Simulation summary

MgSnP2O8 [C2/m] by MACE-MPA-0 (machine-learned potential) (remark: without LO-TO splitting) => top optical phonon 1161 cm⁻¹
C10H10Cl2CdN6O2 [P-1], 3 GPa by rVV10 (remark: without LO-TO splitting) => top optical phonon 3395 cm⁻¹
Sc2NbSb [P4/mmm] by DFT-PBEsol (remark: without LO-TO splitting) => top optical phonon 257 cm⁻¹
ZnSnP14 [Pnma] by DFT-PBEsol (remark: without LO-TO splitting) => top optical phonon 470 cm⁻¹
AgSeO3 [P2_1/m] by SevenNet-0 (machine-learned potential) (remark: without LO-TO splitting) => top optical phonon 762 cm⁻¹
Ti4MoIr3 [I4/mmm] by DFT-PBEsol (remark: without LO-TO splitting) => top optical phonon 346 cm⁻¹
V3NbMn2 [P4/mmm] by SevenNet-l3i5 (machine-learned potential) (remark: without LO-TO splitting) => top optical phonon 274 cm⁻¹
ZnSiPAs [Cc] by DFT-r2SCAN (remark: without LO-TO splitting) => top optical phonon 477 cm⁻¹
ordered Hg0.4Mg0.6Se [R3m] by SevenNet-0 (machine-learned potential) (remark: without LO-TO splitting) => top optical phonon 276 cm⁻¹
Fe4Ag3Pt2 [Imm2] by EAM (force field) (remark: without LO-TO splitting) => top optical phonon 256 cm⁻¹
Mn2FeCo [Imm2] by DFT-PBEsol (remark: without LO-TO splitting) => top optical phonon 322 cm⁻¹
Ca2Li5Al2 [P4/mmm] by DFT (LDA) (remark: without LO-TO splitting) => top optical phonon 440 cm⁻¹
Ti2RuNi2Al5 [P4/mmm] by DFT-PBEsol (remark: without LO-TO splitting) => top optical phonon 363 cm⁻¹
PuPt [R-3m] by DFT-PBEsol (remark: not the ground state; without LO-TO splitting) => top optical phonon 133 cm⁻¹
InAl2Sb3 [Imm2], +2.25% shear strain between [010] and [100] by DFT-r2SCAN (remark: without LO-TO splitting) => top optical phonon 311 cm⁻¹
Re2Ir3Zn [P4/mmm] by MACE-MPA-0 (machine-learned potential) (remark: without LO-TO splitting) => top optical phonon 199 cm⁻¹